Within r2SCAN + T-matrix and Boltzmann transport, Pᵢ in cubic indium sesquioxide (+5 charge state, excluding phonon scattering by free carriers) (remark: this method missed its lab check on dopants that give free carriers; the defect's scattering is probably a little low; rough, as an atom is too loosely held to be harmonic) is found to have a lattice thermal conductivity at 300 K (1e17 defects/cm³) of 13.4 W/(m K), a lattice thermal conductivity at 300 K (1e18 defects/cm³) of 13.0 W/(m K), a lattice thermal conductivity at 300 K (1e19 defects/cm³) of 10.4 W/(m K) and a lattice thermal conductivity at 300 K (1e20 defects/cm³) of 5.36 W/(m K). Interstitial Ta in 4H-SiC (space group P63mc) (4H polytype, charge +3, no free-carrier scattering, 1e20 defects/cm³, averaged over directions) was studied in HSE06 (partly with r2SCAN force constants) + T-matrix and Boltzmann transport (remark: the same calculation in r2SCAN missed its lab check on dopants that give free carriers; the defect's scattering is probably a little low; from a small supercell, whose images affect the defect strongly), where its lattice thermal conductivity at 300 K (with only the defect's force-constant change, as if it had no mass) equals 213 W/(m K).